Calculated properties

## Nb (Im-3m), He migration by the interstitial mechanism, path: the lowest for long-range travel
GGA-PBEsol results
remark: an unconfirmed saddle
E_mig: 0.10 eV

## Si2Zr (Cmcm), interstitial Sn (Sn_{i}) diffusion, cell edges c, a, b in order of increasing length
PBEsol on r2SCAN geometries results
remark: not checked against measurements
E_m in the (010) plane: 2.00 eV
E_m (3D): 2.82 eV
transition-state solution energy of Sn, highest saddle, vs. elemental bulk Sn: 5.82 eV

## IrAl (Pm-3m), Si migration by the vacancy mechanism, on Ir's site, paired with a vacancy of Ir
PBEsol on r2SCAN geometries results
remark: not checked against measurements; an upper bound; activation energies built on it missed their lab check
E_m (3D): 3.79 eV
maximum saddle-point energy of the dopant-moving jumps, with the lowest dopant–vacancy pair as zero: 0.85 eV

## diffusion of the interstitial H along the coincidence interface of Si-terminated CoSi2(111) with two sheets of graphene, lattice-matched at 3:7 surface cells with a 10.9° twist, mismatch strain of 0.1% and 0.1% taken up by graphene
rev-vdW-DF2 results
remark: the same calculation in r2SCAN missed its lab check; an idealized interface
E_m along [-101]: 0.55 eV
E_m along [1-21]: 0.55 eV
lowest-direction migration energy relative to bulk: 0.32 eV
migration barrier in the easiest direction minus the bulk's, plus the segregation energy: -0.96 eV

## B2Hf (P6/mmm), interstitial W (W_{i}) diffusion
RPBE on r2SCAN geometries results
remark: not checked against measurements; a lower path may be missing
E_m in the (001) plane: 2.36 eV
upper bound on the barrier to 3D long-range migration, E_m: 2.86 eV
interstitial migration energy E_m along a path that never takes a substitutional site: 2.09 eV

## CoSi2 (Fm-3m), interstitial vanadium diffusion
optB86b-vdW on r2SCAN geometries results
remark: not checked against measurements
E_m (3D): 3.20 eV
transition-state solution energy of V, highest saddle, vs. elemental bulk V: 2.41 eV

## MoN (Pnma), Cd migration by the interstitial mechanism, axes b < c < a
optB86b-vdW on r2SCAN geometries results
remark: not checked against measurements; the perfect host can distort, which makes this less sure
E_m along [010]: 2.60 eV
E_m in the (001) plane: 2.84 eV
E_m (3D): 2.84 eV
transition-state solution energy of Cd, highest saddle, vs. elemental bulk Cd: 13.50 eV
energy cost of the true interstitial over the most stable form, where it replaces a host atom on its site: 2.00 eV
interstitial migration energy E_m along a path that never takes a substitutional site: 1.08 eV

## HfN (Fm-3m), interstitial Ga (Ga_{i}) diffusion
PBEsol on r2SCAN geometries results
remark: not checked against measurements; a lower path may be missing
E_m (3D): 3.47 eV
transition-state solution energy of Ga, highest saddle, vs. elemental bulk Ga: 12.13 eV
interstitial migration energy E_m along a path that never takes a substitutional site: 0.87 eV

## MoSi2 (I4/mmm), vacancy-mediated Sc diffusion, occupying the Mo lattice site, associated with a missing Mo atom
r²SCAN results
remark: not checked against measurements; an upper bound; activation energies built on it missed their lab check
E_m in the (001) plane: 6.30 eV
upper bound on the barrier to 3D long-range migration, E_m: 8.71 eV
maximum saddle-point energy of the dopant-moving jumps, with the lowest dopant–vacancy pair as zero: 3.10 eV

## AlOs (Pm-3m), vacancy-mediated Zn diffusion, occupying the Os lattice site, associated with a missing Os atom
PBEsol on r2SCAN geometries results
remark: not checked against measurements; an upper bound; activation energies built on it missed their lab check
E_m (3D): 3.14 eV
maximum saddle-point energy of the dopant-moving jumps, with the lowest dopant–vacancy pair as zero: 2.11 eV

## diffusion of the pair of substitutional Ge and a vacancy on Al sites along the Σ5 (210)[001] symmetric tilt grain boundary in L12 Al3Sc
GGA-PBEsol results
remark: not checked against measurements
E_m along [001]: 1.01 eV
E_m along [1-20]: 1.01 eV
lowest-direction migration energy relative to bulk: -0.14 eV
migration barrier in the easiest direction minus the bulk's, plus the segregation energy: -1.42 eV

## TiSi (Pnma), Ir migration by the vacancy mechanism, on Ti's site, paired with a vacancy of Ti, axes b < c < a
PBEsol on r2SCAN geometries results
remark: not checked against measurements; activation energies built on it missed their lab check
E_m along [010]: 3.31 eV
upper bound on the barrier to 3D long-range migration, E_m: 3.79 eV

## Ti3SiC2 (P63/mmc), Pt migration by the vacancy mechanism, on Si's site, paired with a vacancy of Si
RPBE on r2SCAN geometries results
remark: not checked against measurements; activation energies built on it missed their lab check
E_m in the (001) plane: 0.64 eV
maximum saddle-point energy of the dopant-moving jumps, with the lowest dopant–vacancy pair as zero: 0.14 eV

## RuTi (Pm-3m), Li migration by the vacancy mechanism, on Ti's site, paired with a vacancy of Ti
RPBE on r2SCAN geometries results
remark: not checked against measurements; an upper bound; activation energies built on it missed their lab check
E_m (3D): 2.46 eV
maximum saddle-point energy of the dopant-moving jumps, with the lowest dopant–vacancy pair as zero: 1.40 eV

## N2TaTi (I41/amd), vacancy-mediated Si diffusion, ordered compound, not a random alloy, X_N–V_N pair (X = migrating atom)
PBEsol on r2SCAN geometries results
remark: not checked against measurements; activation energies built on it missed their lab check
E_m in the (001) plane: 2.69 eV
upper bound on the barrier to 3D long-range migration, E_m: 2.73 eV
maximum saddle-point energy of the dopant-moving jumps, with the lowest dopant–vacancy pair as zero: 2.69 eV

## diffusion of the interstitial N in bulk NiSi2
r²SCAN results
remark: this method missed its lab check
E_mig: 0.41 eV

## diffusion of the pair of substitutional Al and a vacancy on Ti sites along the (011) twin boundary in C54 TiSi2, a < b < c
r²SCAN results
remark: not checked against measurements
E_m along [01-1]: 2.96 eV

## CHf (Fm-3m), interstitial Cr (Cr_{i}) diffusion
optB86b-vdW on r2SCAN geometries results
remark: not checked against measurements
E_m (3D): 1.28 eV
transition-state solution energy of Cr, highest saddle, vs. elemental bulk Cr: 8.22 eV

## α-quartz GeO2 (P3121), interstitial F (F_{i}) diffusion, path: the lowest for long-range travel along one line, charge +1
HSE06 results
remark: not checked against measurements
E_mig: 1.45 eV

## diffusion of the Ta vacancy along the Σ7 (21-30) twin boundary in WC-type TaN
RPBE results
remark: not checked against measurements
E_m along [0001]: 1.67 eV
E_m along [4-510]: 3.84 eV
lowest-direction migration energy relative to bulk: -0.05 eV
migration barrier in the easiest direction minus the bulk's, plus the segregation energy: 0.00 eV

## diffusion of the pair of substitutional Mg and a vacancy on Si sites along the coincidence interface of tetragonal MoSi2(110) with Ti-terminated TiN(111), matched at 4:9 surface cells, rotated by 0.1°, TiN strained by 0.9% and 0.6%
r²SCAN results
remark: this method missed its lab check; an idealized interface
E_m along [-111]: 2.09 eV
migration energy in the plane, orthogonal to [-111]: 2.09 eV
lowest-direction migration energy relative to bulk: 1.23 eV

## RuSi (Pm-3m), vacancy-mediated Au diffusion, occupying the Si lattice site, associated with a missing Si atom
r²SCAN results
remark: not checked against measurements; activation energies built on it missed their lab check
E_m (3D): 2.23 eV
maximum saddle-point energy of the dopant-moving jumps, with the lowest dopant–vacancy pair as zero: 2.23 eV

## zircon (O4SiZr), interstitial In (In_{i}) diffusion, path: the lowest for long-range travel along one line, charge +1
r²SCAN results
remark: not checked against measurements
E_mig: 0.18 eV
ΔV_m (> 0 if the migration barrier rises under compression): 0.2 Å^3
strain derivative of the migration barrier for biaxial strain in the (001) plane (tensile positive): -1 meV/%
change in migration barrier per unit tensile strain, uniaxial stress along [100]: 0 meV/%

## CW (P-6m2), vacancy-mediated In diffusion, occupying the W lattice site, associated with a missing W atom
r²SCAN results
remark: not checked against measurements; activation energies built on it missed their lab check
E_m in the (001) plane: 4.13 eV
upper bound on the barrier to 3D long-range migration, E_m: 4.22 eV
maximum saddle-point energy of the dopant-moving jumps, with the lowest dopant–vacancy pair as zero: 1.62 eV

## Hf (P63/mmc), Si migration by the interstitial mechanism
PBEsol on r2SCAN geometries results
remark: not checked against measurements; activation energies built on it missed their lab check
E_m in the (001) plane: 0.83 eV
E_m (3D): 1.24 eV

## diffusion of the pair of substitutional Si and a vacancy on Cu sites along the (101)[010] symmetric tilt grain boundary in θ-CuAl2
RPBE results
remark: not checked against measurements; a path might leave an antisite behind; a lower structure of the clean boundary exists; a lower path may exist
E_m along [010]: 1.20 eV
E_m along [-101]: 1.20 eV
lowest-direction migration energy relative to bulk: 0.31 eV
migration barrier in the easiest direction minus the bulk's, plus the segregation energy: 0.29 eV

## α-CaF2, interstitial Cl (Cl_{i}) diffusion, path: the lowest for long-range travel, charge +1
GGA-PBEsol results
remark: not checked against measurements
E_mig: 1.06 eV
ΔV_m (> 0 if the migration barrier rises under compression): -4.2 Å^3
strain derivative of the migration barrier for biaxial strain in the (001) plane (tensile positive), minimum over orientations: 23 meV/%
highest slope of migration energy vs. tensile biaxial strain in the (001) plane among hop orientations: 37 meV/%
min. dE_m/dε over orientations (uniaxial stress ∥ [110], tensile ε > 0): -18 meV/%
upper limit over orientations of the slope of hopping barrier versus tensile strain, uniaxial loading along [110]: 37 meV/%

## N6Ta5 (P63/mcm), interstitial Ag (Ag_{i}) diffusion
optB86b-vdW on r2SCAN geometries results
remark: not checked against measurements; a lower path may be missing; may be a little too low, as the path may rely on the cell's periodic images
E_m in the (001) plane: 3.86 eV
upper bound on the barrier to 3D long-range migration, E_m: 6.55 eV
transition-state solution energy of Ag, highest saddle, vs. elemental bulk Ag: 8.31 eV

## VN (P-6m2), Ta migration by the vacancy mechanism, on V's site, paired with a vacancy of V
r²SCAN results
remark: not checked against measurements; activation energies built on it missed their lab check
E_m in the (001) plane: 3.12 eV
upper bound on the barrier to 3D long-range migration, E_m: 3.97 eV
maximum saddle-point energy of the dopant-moving jumps, with the lowest dopant–vacancy pair as zero: 3.12 eV

## B2Ta (P6/mmm), vacancy-mediated Ga diffusion, occupying the Ta lattice site, associated with a missing Ta atom
optB86b-vdW on r2SCAN geometries results
remark: not checked against measurements; activation energies built on it missed their lab check
E_m in the (001) plane: 4.47 eV
upper bound on the barrier to 3D long-range migration, E_m: 7.09 eV
maximum saddle-point energy of the dopant-moving jumps, with the lowest dopant–vacancy pair as zero: 4.47 eV

## W adatom on the mixed Si–W termination of C11b WSi2(103), without surface reconstruction
GGA-PBEsol results
remark: the same calculation in r2SCAN missed its lab check on pure metals' adatoms; its lowest form is W on Si's site plus Si adatom; a lower path may exist; may not be converged with the cell's size; this ideal face wouldn't be stable in equilibrium
migration barrier perpendicular to [010]: 1.71 eV
diffusion activation energy normal to [010], including the defect formation energy, for the stoichiometric crystal at 300 °C: 3.56 eV
energy difference ΔE (saddle point minus unreconstructed defect) for the path across [010]: 1.30 eV

## zinc-blende ZnS (F-43m), Cl migration by the interstitial mechanism, path: the lowest for long-range travel, charge +1
r²SCAN results
remark: not checked against measurements
E_mig: 0.72 eV